Relaxed structures from a DFT study of these cases:
- H2 adsorbed on Cu2O(100) with 5.6 bridging OH per nm² (a model of copper's native oxide), carrying the product of O-H* + RuCpEt(CO)2 → O-RuEt(CO)2* + CpH
- the reaction RuEt(CO)2* + H2 → RuH(CO)2* + C2H6 on Cu2O(100) with 5.6 bridging OH per nm² (a model of copper's native oxide), carrying the product of O-H* + RuCpEt(CO)2 → O-RuEt(CO)2* + CpH

They can include metastable forms and reference structures, such as a clean host or a free molecule. Learned potentials proposed many of the starting structures, and made any amorphous part.

A slab (C4Cu64H22O42Ru), relaxed in r2SCAN+rVV10 with the first 56 atoms held:
133
Lattice="11.9648 0 0 0 11.9648 0 0 0 27.5" pbc="T T F"
H 2.984 0.804 6.008
H 8.967 0.816 6.012
H 5.975 3.802 6.002
H 11.955 3.81 6.005
H 2.991 6.791 6.003
H 8.97 6.787 6
H -0.001 9.783 6.015
H 5.982 9.79 6.003
O 5.976 2.989 6.521
O 11.957 2.994 6.521
O 2.989 5.976 6.522
O 8.971 5.975 6.521
O 5.98 8.975 6.521
O 11.962 8.967 6.53
O 2.984 11.954 6.526
O 8.966 11.963 6.525
Cu 1.565 0.014 7.71
Cu 4.402 0.014 7.711
Cu 7.549 0.019 7.712
Cu 10.384 0.017 7.71
Cu 1.411 3.013 7.706
Cu 4.558 3.011 7.706
Cu 7.394 3.013 7.707
Cu 10.54 3.014 7.707
Cu 1.57 6.001 7.706
Cu 4.406 5.999 7.708
Cu 7.552 5.999 7.706
Cu 10.388 6.001 7.708
Cu 1.416 8.988 7.714
Cu 4.563 8.997 7.706
Cu 7.397 8.995 7.708
Cu 10.542 8.988 7.713
O 5.975 0.001 8.656
O 2.984 2.988 8.651
O 8.967 2.99 8.653
O 5.98 5.982 8.652
O 11.962 5.983 8.652
O 2.992 8.972 8.655
O 8.968 8.971 8.656
O 11.957 11.963 8.655
Cu 2.983 1.487 9.714
Cu 5.978 1.505 9.71
Cu 8.969 1.488 9.714
Cu 11.958 1.503 9.708
Cu 2.985 4.491 9.708
Cu 5.98 4.481 9.716
Cu 8.97 4.493 9.71
Cu 11.96 4.482 9.714
Cu 2.989 7.469 9.715
Cu 5.978 7.486 9.708
Cu 8.969 7.469 9.718
Cu 11.961 7.485 9.71
Cu 2.986 10.476 9.71
Cu 5.977 10.464 9.717
Cu 8.969 10.476 9.71
Cu 11.958 10.46 9.715
O 5.991 2.991 10.79
O 11.959 2.992 10.785
O 3.001 5.977 10.795
O 9.002 5.977 10.793
O 5.893 8.972 10.787
O 11.958 8.97 10.79
O 3.007 11.959 10.791
O 8.972 11.961 10.789
Cu 1.511 0.037 11.843
Cu 10.439 8.948 11.833
Cu 1.499 8.974 11.835
Cu 7.398 8.965 11.836
Cu 4.494 0.004 11.862
Cu 10.474 0.052 11.851
Cu 1.484 3.002 11.86
Cu 4.499 2.984 11.86
Cu 7.482 2.994 11.867
Cu 10.475 2.994 11.869
Cu 1.513 5.949 11.868
Cu 4.483 5.991 11.884
Cu 7.505 5.994 11.859
Cu 10.501 5.977 11.866
Cu 4.426 8.973 11.903
Cu 7.484 11.958 11.869
O 5.982 0.012 12.931
O 0.024 0.094 12.9
O 2.992 2.972 12.908
O 8.98 2.987 12.934
O 0.031 5.975 12.946
O 6.006 6 12.917
O 8.911 8.977 12.86
O 2.937 8.905 12.974
Cu 9.045 7.42 13.83
Cu 8.935 10.545 13.84
Cu 11.699 10.471 13.786
Cu 3.03 1.402 13.855
Cu 8.946 1.419 13.887
Cu 6.02 1.582 13.882
Cu 11.951 1.626 13.904
Cu 6.044 4.419 13.861
Cu 11.94 4.407 13.897
Cu 3.194 4.494 13.905
Cu 8.997 4.558 13.878
Cu 5.951 7.564 13.869
Cu 11.742 7.568 13.899
Cu 5.984 10.411 13.876
Cu 2.966 7.358 14.057
Cu 2.821 10.371 14.08
H 1.336 7.494 14.724
O 11.307 9.065 14.846
O 8.944 6.005 15.016
O 5.827 8.988 15.027
O 2.958 11.955 15.026
O 8.847 11.954 15.045
O 6.014 3.007 15.055
O 11.855 3.017 15.107
O 3.322 5.85 15.127
H 4.204 5.887 15.517
H 6.814 2.996 15.595
H 9.679 6.012 15.642
H 3.696 11.932 15.647
H 9.613 11.933 15.633
H 0.656 3.014 15.695
Ru 1.233 9.039 15.712
H 6.518 8.975 15.701
H 8.672 8.821 16.06
C 2.772 8.615 16.653
C 0.991 10.553 16.773
H 10.617 7.679 17.116
C 8.9 8.993 17.119
H 9.468 9.924 17.166
O 3.687 8.322 17.295
O 0.835 11.478 17.441
H 9.118 6.906 17.676
C 9.699 7.831 17.691
H 7.963 9.143 17.661
H 9.99 8.019 18.725

A slab (C4Cu64H22O42Ru), relaxed in r2SCAN+rVV10 with the first 56 atoms held:
133
Lattice="11.9648 0 0 0 11.9648 0 0 0 27.5" pbc="T T F"
H 2.984 0.804 6.008
H 8.967 0.816 6.012
H 5.975 3.802 6.002
H 11.955 3.81 6.005
H 2.991 6.791 6.003
H 8.97 6.787 6
H -0.001 9.783 6.015
H 5.982 9.79 6.003
O 5.976 2.989 6.521
O 11.957 2.994 6.521
O 2.989 5.976 6.522
O 8.971 5.975 6.521
O 5.98 8.975 6.521
O 11.962 8.967 6.53
O 2.984 11.954 6.526
O 8.966 11.963 6.525
Cu 1.565 0.014 7.71
Cu 4.402 0.014 7.711
Cu 7.549 0.019 7.712
Cu 10.384 0.017 7.71
Cu 1.411 3.013 7.706
Cu 4.558 3.011 7.706
Cu 7.394 3.013 7.707
Cu 10.54 3.014 7.707
Cu 1.57 6.001 7.706
Cu 4.406 5.999 7.708
Cu 7.552 5.999 7.706
Cu 10.388 6.001 7.708
Cu 1.416 8.988 7.714
Cu 4.563 8.997 7.706
Cu 7.397 8.995 7.708
Cu 10.542 8.988 7.713
O 5.975 0.001 8.656
O 2.984 2.988 8.651
O 8.967 2.99 8.653
O 5.98 5.982 8.652
O 11.962 5.983 8.652
O 2.992 8.972 8.655
O 8.968 8.971 8.656
O 11.957 11.963 8.655
Cu 2.983 1.487 9.714
Cu 5.978 1.505 9.71
Cu 8.969 1.488 9.714
Cu 11.958 1.503 9.708
Cu 2.985 4.491 9.708
Cu 5.98 4.481 9.716
Cu 8.97 4.493 9.71
Cu 11.96 4.482 9.714
Cu 2.989 7.469 9.715
Cu 5.978 7.486 9.708
Cu 8.969 7.469 9.718
Cu 11.961 7.485 9.71
Cu 2.986 10.476 9.71
Cu 5.977 10.464 9.717
Cu 8.969 10.476 9.71
Cu 11.958 10.46 9.715
O 6.004 2.989 10.79
O 11.936 2.99 10.786
O 3.015 5.979 10.791
O 8.995 5.977 10.793
O 5.9 8.971 10.792
O 11.957 8.97 10.787
O 3.004 11.961 10.791
O 8.988 11.962 10.792
Cu 1.472 2.995 11.842
Cu 7.41 8.969 11.842
Cu 10.437 8.97 11.823
Cu 1.514 0.022 11.856
Cu 4.493 0.001 11.864
Cu 10.485 0.015 11.864
Cu 4.505 2.993 11.852
Cu 7.486 2.981 11.882
Cu 10.464 2.981 11.885
Cu 1.527 5.959 11.86
Cu 4.511 5.972 11.856
Cu 7.502 5.972 11.865
Cu 10.491 5.953 11.867
Cu 1.487 8.964 11.85
Cu 4.435 8.97 11.916
Cu 7.496 11.958 11.865
O 0.029 0.036 12.926
O 2.984 3.006 12.882
O 0.037 5.937 12.927
O 6.002 5.96 12.924
O 8.929 8.972 12.873
O 5.992 11.963 12.922
O 8.977 2.972 12.962
O 2.93 8.987 12.989
Cu 8.979 7.4 13.834
Cu 11.835 7.533 13.827
Cu 11.831 10.39 13.806
Cu 9.003 10.53 13.848
Cu 9 1.398 13.904
Cu 3.039 1.458 13.856
Cu 0.017 1.606 13.883
Cu 6.012 1.562 13.883
Cu 0.029 4.391 13.911
Cu 6.008 4.392 13.884
Cu 3.117 4.55 13.859
Cu 8.986 4.555 13.891
Cu 5.998 7.533 13.865
Cu 5.991 10.396 13.869
Cu 3.029 7.467 14.012
Cu 2.93 10.536 13.986
O 11.599 8.969 14.896
O 3.348 5.957 15.016
O 8.941 5.996 15.041
O 5.902 8.965 15.018
O 3.023 0.072 15.066
O 5.965 2.973 15.068
O 11.932 2.989 15.109
O 8.96 11.926 15.061
H 3.84 0.048 15.582
H 6.754 2.976 15.624
H 9.731 6.012 15.595
H 6.632 8.97 15.648
H 9.743 11.915 15.626
H 0.762 2.971 15.657
H 2.818 5.872 15.816
Ru 1.387 9.048 15.881
H 0.027 11.782 16.069
H 8.792 8.902 16.356
C 2.995 9.544 16.674
C 1.435 7.534 16.843
H 8.452 8.895 17.022
C 0.37 11.553 17.087
H 1.375 0.005 17.174
O 3.935 9.914 17.231
H 11.284 9.663 17.303
O 1.49 6.531 17.426
C 0.329 10.069 17.385
H 11.681 0.133 17.781
H 0.733 9.847 18.371

A slab (C4Cu64H22O42Ru), relaxed in r2SCAN+rVV10 with the first 56 atoms held:
133
Lattice="11.9648 0 0 0 11.9648 0 0 0 27.5" pbc="T T F"
H 2.984 0.804 6.008
H 8.967 0.816 6.012
H 5.975 3.802 6.002
H 11.955 3.81 6.005
H 2.991 6.791 6.003
H 8.97 6.787 6
H -0.001 9.783 6.015
H 5.982 9.79 6.003
O 5.976 2.989 6.521
O 11.957 2.994 6.521
O 2.989 5.976 6.522
O 8.971 5.975 6.521
O 5.98 8.975 6.521
O 11.962 8.967 6.53
O 2.984 11.954 6.526
O 8.966 11.963 6.525
Cu 1.565 0.014 7.71
Cu 4.402 0.014 7.711
Cu 7.549 0.019 7.712
Cu 10.384 0.017 7.71
Cu 1.411 3.013 7.706
Cu 4.558 3.011 7.706
Cu 7.394 3.013 7.707
Cu 10.54 3.014 7.707
Cu 1.57 6.001 7.706
Cu 4.406 5.999 7.708
Cu 7.552 5.999 7.706
Cu 10.388 6.001 7.708
Cu 1.416 8.988 7.714
Cu 4.563 8.997 7.706
Cu 7.397 8.995 7.708
Cu 10.542 8.988 7.713
O 5.975 0.001 8.656
O 2.984 2.988 8.651
O 8.967 2.99 8.653
O 5.98 5.982 8.652
O 11.962 5.983 8.652
O 2.992 8.972 8.655
O 8.968 8.971 8.656
O 11.957 11.963 8.655
Cu 2.983 1.487 9.714
Cu 5.978 1.505 9.71
Cu 8.969 1.488 9.714
Cu 11.958 1.503 9.708
Cu 2.985 4.491 9.708
Cu 5.98 4.481 9.716
Cu 8.97 4.493 9.71
Cu 11.96 4.482 9.714
Cu 2.989 7.469 9.715
Cu 5.978 7.486 9.708
Cu 8.969 7.469 9.718
Cu 11.961 7.485 9.71
Cu 2.986 10.476 9.71
Cu 5.977 10.464 9.717
Cu 8.969 10.476 9.71
Cu 11.958 10.46 9.715
O 6 2.989 10.79
O 11.949 2.989 10.789
O 2.993 5.98 10.79
O 8.979 5.977 10.793
O 0.008 8.97 10.787
O 5.922 8.971 10.79
O 3.003 11.961 10.792
O 8.975 11.963 10.793
Cu 1.51 8.972 11.842
Cu 7.435 8.969 11.833
Cu 10.451 8.969 11.821
Cu 1.512 0.027 11.856
Cu 10.476 0.018 11.862
Cu 1.484 2.999 11.853
Cu 4.506 3 11.855
Cu 7.482 2.975 11.879
Cu 10.468 2.978 11.88
Cu 1.502 5.953 11.857
Cu 4.48 5.97 11.863
Cu 7.484 5.966 11.864
Cu 10.474 5.951 11.867
Cu 4.46 8.973 11.91
Cu 4.484 11.961 11.876
Cu 7.484 11.959 11.873
O 0.023 0.044 12.922
O 2.997 3.022 12.899
O 0.017 5.921 12.927
O 5.977 5.952 12.92
O 8.946 8.968 12.874
O 5.98 11.961 12.936
O 8.975 2.965 12.952
O 2.959 8.992 12.978
Cu 8.98 7.391 13.827
Cu 11.837 7.519 13.828
Cu 11.838 10.399 13.804
Cu 9.009 10.532 13.844
Cu 9.008 1.395 13.901
Cu 2.987 1.466 13.866
Cu 0.007 1.592 13.907
Cu 5.979 1.565 13.889
Cu 5.979 4.392 13.885
Cu 11.96 4.373 13.91
Cu 8.981 4.543 13.888
Cu 2.978 4.576 13.875
Cu 6.063 7.52 13.861
Cu 6.056 10.388 13.872
Cu 2.879 7.467 14.001
Cu 2.887 10.549 13.963
O 11.6 8.966 14.876
O 8.917 5.985 15.034
O 6.042 8.948 15.015
O 2.903 0.071 15.066
O 5.92 2.98 15.074
O 11.887 2.981 15.12
O 2.873 5.97 15.076
O 8.981 11.926 15.062
H 3.68 0.048 15.64
H 6.707 2.981 15.632
H 9.692 6.003 15.609
H 6.812 8.953 15.597
H 9.778 11.911 15.606
H 0.702 2.991 15.689
H 3.625 5.982 15.681
Ru 1.391 9.035 15.872
H 9.35 8.827 16.376
C 3.042 9.43 16.618
H 0.799 11.397 16.598
H 11.39 10.301 16.943
H 8.926 8.755 16.988
C 1.222 7.685 17.066
O 4.026 9.749 17.131
C 0.493 10.474 17.108
O 1.114 6.819 17.822
C 0.833 10.508 18.578
H 1.897 10.677 18.751
H 0.554 9.578 19.078
H 0.289 11.318 19.076

A slab (C4Cu64H20O42Ru), relaxed in r2SCAN+rVV10 with the first 56 atoms held:
131
Lattice="11.9648 0 0 0 11.9648 0 0 0 27.5" pbc="T T F"
H 2.984 0.804 6.008
H 8.967 0.816 6.012
H 5.975 3.802 6.002
H 11.955 3.81 6.005
H 2.991 6.791 6.003
H 8.97 6.787 6
H -0.001 9.783 6.015
H 5.982 9.79 6.003
O 5.976 2.989 6.521
O 11.957 2.994 6.521
O 2.989 5.976 6.522
O 8.971 5.975 6.521
O 5.98 8.975 6.521
O 11.962 8.967 6.53
O 2.984 11.954 6.526
O 8.966 11.963 6.525
Cu 1.565 0.014 7.71
Cu 4.402 0.014 7.711
Cu 7.549 0.019 7.712
Cu 10.384 0.017 7.71
Cu 1.411 3.013 7.706
Cu 4.558 3.011 7.706
Cu 7.394 3.013 7.707
Cu 10.54 3.014 7.707
Cu 1.57 6.001 7.706
Cu 4.406 5.999 7.708
Cu 7.552 5.999 7.706
Cu 10.388 6.001 7.708
Cu 1.416 8.988 7.714
Cu 4.563 8.997 7.706
Cu 7.397 8.995 7.708
Cu 10.542 8.988 7.713
O 5.975 0.001 8.656
O 2.984 2.988 8.651
O 8.967 2.99 8.653
O 5.98 5.982 8.652
O 11.962 5.983 8.652
O 2.992 8.972 8.655
O 8.968 8.971 8.656
O 11.957 11.963 8.655
Cu 2.983 1.487 9.714
Cu 5.978 1.505 9.71
Cu 8.969 1.488 9.714
Cu 11.958 1.503 9.708
Cu 2.985 4.491 9.708
Cu 5.98 4.481 9.716
Cu 8.97 4.493 9.71
Cu 11.96 4.482 9.714
Cu 2.989 7.469 9.715
Cu 5.978 7.486 9.708
Cu 8.969 7.469 9.718
Cu 11.961 7.485 9.71
Cu 2.986 10.476 9.71
Cu 5.977 10.464 9.717
Cu 8.969 10.476 9.71
Cu 11.958 10.46 9.715
O 6.008 2.989 10.79
O 11.939 2.989 10.788
O 3.007 5.979 10.789
O 8.985 5.978 10.792
O 5.911 8.971 10.791
O 11.947 8.97 10.787
O 3.008 11.961 10.792
O 8.989 11.962 10.793
Cu 1.477 2.993 11.847
Cu 4.51 2.996 11.85
Cu 1.483 8.969 11.842
Cu 7.414 8.972 11.848
Cu 10.43 8.97 11.83
Cu 1.516 0.024 11.857
Cu 4.498 0.002 11.865
Cu 10.487 0.015 11.866
Cu 7.488 2.979 11.882
Cu 10.465 2.981 11.887
Cu 1.514 5.954 11.852
Cu 4.499 5.967 11.858
Cu 7.495 5.972 11.867
Cu 10.481 5.951 11.865
Cu 4.44 8.975 11.903
Cu 7.499 11.959 11.87
O 0.031 0.036 12.928
O 2.994 3.012 12.885
O 0.027 5.922 12.92
O 5.992 5.96 12.924
O 8.926 8.974 12.887
O 5.995 11.963 12.928
O 8.976 2.975 12.964
O 2.936 8.994 12.971
Cu 11.848 7.52 13.819
Cu 11.845 10.386 13.806
Cu 9.011 1.399 13.906
Cu 3.036 1.461 13.857
Cu 0.013 1.602 13.89
Cu 5.992 1.568 13.882
Cu 0.008 4.38 13.909
Cu 5.993 4.395 13.883
Cu 3.019 4.566 13.857
Cu 8.983 4.559 13.893
Cu 8.975 7.408 13.854
Cu 5.982 7.531 13.864
Cu 5.967 10.391 13.867
Cu 9.007 10.527 13.867
Cu 2.914 7.476 13.999
Cu 2.918 10.534 13.981
O 11.606 8.956 14.881
O 8.931 5.996 15.05
O 5.854 8.958 15.018
O 3.004 0.07 15.06
O 5.939 2.981 15.07
O 11.902 2.985 15.113
O 2.964 5.964 15.053
O 8.978 11.931 15.069
H 3.808 0.041 15.596
H 6.731 2.98 15.623
H 3.737 5.972 15.631
H 9.719 6.009 15.607
H 9.769 11.922 15.623
H 0.72 2.988 15.678
H 6.563 8.97 15.671
Ru 1.378 9.031 15.898
H 0.086 11.826 16.029
C 2.979 9.521 16.695
C 1.363 7.569 16.961
C 0.381 11.59 17.06
H 1.387 0.026 17.19
H 11.253 9.722 17.243
O 3.923 9.897 17.244
C 0.304 10.107 17.354
H 11.673 0.18 17.728
O 1.335 6.652 17.661
H 0.669 9.881 18.355

A slab (C2Cu64H16O42Ru), relaxed in r2SCAN+rVV10 with the first 56 atoms held:
125
Lattice="11.9648 0 0 0 11.9648 0 0 0 27.5" pbc="T T F"
H 2.984 0.804 6.008
H 8.967 0.816 6.012
H 5.975 3.802 6.002
H 11.955 3.81 6.005
H 2.991 6.791 6.003
H 8.97 6.787 6
H -0.001 9.783 6.015
H 5.982 9.79 6.003
O 5.976 2.989 6.521
O 11.957 2.994 6.521
O 2.989 5.976 6.522
O 8.971 5.975 6.521
O 5.98 8.975 6.521
O 11.962 8.967 6.53
O 2.984 11.954 6.526
O 8.966 11.963 6.525
Cu 1.565 0.014 7.71
Cu 4.402 0.014 7.711
Cu 7.549 0.019 7.712
Cu 10.384 0.017 7.71
Cu 1.411 3.013 7.706
Cu 4.558 3.011 7.706
Cu 7.394 3.013 7.707
Cu 10.54 3.014 7.707
Cu 1.57 6.001 7.706
Cu 4.406 5.999 7.708
Cu 7.552 5.999 7.706
Cu 10.388 6.001 7.708
Cu 1.416 8.988 7.714
Cu 4.563 8.997 7.706
Cu 7.397 8.995 7.708
Cu 10.542 8.988 7.713
O 5.975 0.001 8.656
O 2.984 2.988 8.651
O 8.967 2.99 8.653
O 5.98 5.982 8.652
O 11.962 5.983 8.652
O 2.992 8.972 8.655
O 8.968 8.971 8.656
O 11.957 11.963 8.655
Cu 2.983 1.487 9.714
Cu 5.978 1.505 9.71
Cu 8.969 1.488 9.714
Cu 11.958 1.503 9.708
Cu 2.985 4.491 9.708
Cu 5.98 4.481 9.716
Cu 8.97 4.493 9.71
Cu 11.96 4.482 9.714
Cu 2.989 7.469 9.715
Cu 5.978 7.486 9.708
Cu 8.969 7.469 9.718
Cu 11.961 7.485 9.71
Cu 2.986 10.476 9.71
Cu 5.977 10.464 9.717
Cu 8.969 10.476 9.71
Cu 11.958 10.46 9.715
O 5.999 2.991 10.79
O 11.948 2.992 10.786
O 3.001 5.977 10.795
O 9.008 5.977 10.793
O 5.896 8.972 10.786
O 11.948 8.97 10.79
O 3.005 11.959 10.791
O 8.979 11.961 10.789
Cu 1.51 0.033 11.845
Cu 10.433 8.946 11.84
Cu 1.491 8.971 11.832
Cu 7.396 8.96 11.841
Cu 4.497 0.009 11.855
Cu 10.478 0.048 11.854
Cu 1.477 3.003 11.856
Cu 4.501 2.986 11.854
Cu 7.486 2.996 11.874
Cu 10.469 2.994 11.878
Cu 1.514 5.953 11.868
Cu 4.486 5.984 11.88
Cu 7.514 5.989 11.86
Cu 10.505 5.979 11.87
Cu 4.421 8.969 11.892
Cu 7.491 11.961 11.866
O 5.987 0.02 12.922
O 0.025 0.083 12.907
O 2.989 2.977 12.897
O 0.034 5.982 12.95
O 6.011 5.989 12.912
O 8.906 8.968 12.871
O 8.978 2.991 12.951
O 2.933 8.898 12.964
Cu 3.043 1.407 13.842
Cu 11.695 10.462 13.797
Cu 8.948 1.413 13.893
Cu 6.019 1.585 13.881
Cu 11.949 1.62 13.902
Cu 6.044 4.414 13.864
Cu 11.945 4.409 13.893
Cu 3.191 4.494 13.9
Cu 9.007 4.568 13.89
Cu 9.058 7.424 13.855
Cu 5.918 7.557 13.852
Cu 11.748 7.572 13.91
Cu 5.957 10.414 13.859
Cu 8.931 10.53 13.855
Cu 2.97 7.357 14.055
Cu 2.837 10.368 14.068
H 1.342 7.499 14.727
O 11.307 9.061 14.869
O 8.98 6.01 15.042
O 5.76 8.987 14.999
O 8.846 11.945 15.049
O 2.986 11.955 15.008
O 6.008 3.005 15.061
O 11.858 3.016 15.1
O 3.319 5.846 15.126
H 4.199 5.878 15.521
H 6.806 2.994 15.604
H 9.74 6.001 15.636
H 3.726 11.933 15.626
H 9.606 11.921 15.644
H 0.657 3.01 15.69
H 6.412 8.97 15.708
Ru 1.246 9.051 15.708
C 2.787 8.627 16.642
C 1.026 10.579 16.754
O 3.701 8.332 17.286
O 0.889 11.515 17.41

A slab (C2Cu64H16O42Ru), relaxed in r2SCAN+rVV10 with the first 56 atoms held:
125
Lattice="11.9648 0 0 0 11.9648 0 0 0 27.5" pbc="T T F"
H 2.984 0.804 6.008
H 8.967 0.816 6.012
H 5.975 3.802 6.002
H 11.955 3.81 6.005
H 2.991 6.791 6.003
H 8.97 6.787 6
H -0.001 9.783 6.015
H 5.982 9.79 6.003
O 5.976 2.989 6.521
O 11.957 2.994 6.521
O 2.989 5.976 6.522
O 8.971 5.975 6.521
O 5.98 8.975 6.521
O 11.962 8.967 6.53
O 2.984 11.954 6.526
O 8.966 11.963 6.525
Cu 1.565 0.014 7.71
Cu 4.402 0.014 7.711
Cu 7.549 0.019 7.712
Cu 10.384 0.017 7.71
Cu 1.411 3.013 7.706
Cu 4.558 3.011 7.706
Cu 7.394 3.013 7.707
Cu 10.54 3.014 7.707
Cu 1.57 6.001 7.706
Cu 4.406 5.999 7.708
Cu 7.552 5.999 7.706
Cu 10.388 6.001 7.708
Cu 1.416 8.988 7.714
Cu 4.563 8.997 7.706
Cu 7.397 8.995 7.708
Cu 10.542 8.988 7.713
O 5.975 0.001 8.656
O 2.984 2.988 8.651
O 8.967 2.99 8.653
O 5.98 5.982 8.652
O 11.962 5.983 8.652
O 2.992 8.972 8.655
O 8.968 8.971 8.656
O 11.957 11.963 8.655
Cu 2.983 1.487 9.714
Cu 5.978 1.505 9.71
Cu 8.969 1.488 9.714
Cu 11.958 1.503 9.708
Cu 2.985 4.491 9.708
Cu 5.98 4.481 9.716
Cu 8.97 4.493 9.71
Cu 11.96 4.482 9.714
Cu 2.989 7.469 9.715
Cu 5.978 7.486 9.708
Cu 8.969 7.469 9.718
Cu 11.961 7.485 9.71
Cu 2.986 10.476 9.71
Cu 5.977 10.464 9.717
Cu 8.969 10.476 9.71
Cu 11.958 10.46 9.715
O 6.005 2.991 10.789
O 11.942 2.991 10.788
O 2.992 5.978 10.791
O 8.989 5.978 10.795
O 5.915 8.971 10.789
O 11.959 8.97 10.789
O 3 11.959 10.791
O 8.983 11.962 10.79
Cu 1.478 2.977 11.85
Cu 1.499 8.968 11.839
Cu 7.422 8.97 11.841
Cu 10.441 8.969 11.828
Cu 1.507 0.021 11.854
Cu 4.489 0.01 11.863
Cu 7.492 0.011 11.863
Cu 10.477 0.024 11.864
Cu 4.507 2.978 11.85
Cu 7.485 2.994 11.882
Cu 10.465 2.992 11.883
Cu 1.502 5.949 11.86
Cu 4.48 5.966 11.866
Cu 7.492 5.972 11.864
Cu 10.482 5.962 11.875
Cu 4.445 8.959 11.899
O 5.988 0.036 12.919
O 0.021 0.054 12.922
O 2.996 2.954 12.889
O 0.023 5.94 12.943
O 5.984 5.962 12.918
O 8.934 8.973 12.879
O 8.975 2.995 12.959
O 2.947 8.944 12.975
Cu 5.97 7.538 13.85
Cu 11.843 10.422 13.824
Cu 2.984 1.405 13.87
Cu 8.976 1.416 13.895
Cu 5.972 1.592 13.891
Cu 11.956 1.598 13.91
Cu 5.966 4.404 13.888
Cu 11.96 4.382 13.913
Cu 2.974 4.505 13.862
Cu 8.984 4.573 13.897
Cu 8.982 7.416 13.854
Cu 11.846 7.531 13.858
Cu 5.983 10.426 13.85
Cu 8.972 10.536 13.851
Cu 2.864 7.395 13.973
Cu 2.898 10.482 13.981
O 11.598 8.988 14.885
O 5.856 8.985 14.979
O 8.911 11.943 15.049
O 2.886 0.009 15.067
O 5.893 2.999 15.084
O 11.865 2.988 15.119
O 2.856 5.897 15.057
O 8.928 6.01 15.052
H 9.706 6.025 15.623
H 9.686 11.93 15.624
H 0.67 2.984 15.701
H 6.672 3.002 15.653
H 3.598 5.919 15.675
H 6.539 8.972 15.659
H 3.638 11.962 15.671
Ru 1.394 8.933 15.858
C 3.033 8.496 16.615
H 0.792 7.96 16.93
C 1.234 10.261 17.082
O 3.988 8.135 17.151
O 1.127 11.104 17.861
